Task: estimate the PBEsol result for Ba₆Se₄S in C2/m ((100) biaxial strain, ε = +2%).
Answer: atomic volume 38.4 Å3/atom

Task: estimate the HSE06 result for WPd₃Rh₅ in Imm2.
Answer: calculated E_gap 0.00 eV

Task: estimate the HSE06 result for Ti₄Co₃IrBi₄ in P-43m.
Answer: formation energy per atom -0.33 eV/atom

Q: What does r2SCAN give for PtF₄ in I4₁md (+1.5% strain applied along the [110] axis) (remark: doubtful: the cells may differ in a second way, such as a distortion that only some of them made, so their differences needn't come from the stated change)?
A: The me* is 4.94 m_e.